Computed values

DFT (PBEsol) run on Co2Fe2NiPt in Amm2, No. 38, (010) biaxial strain, ε = +2.4% finished: computed energy band gap = 0.00 eV
DFT (PBE) run on Ga2InP3 in R3, No. 146 finished: computed energy band gap = 1.03 eV
PBE0@PBE run on GeN8Si5 in Pm, No. 6, [001]–[010] shear strain: +1.12% finished: computed energy band gap = 6.17 eV
HSE06@PBE run on Ge5N8Si in R-3m, No. 166, (0001) biaxial strain, ε = -3% finished: computed energy band gap = 3.29 eV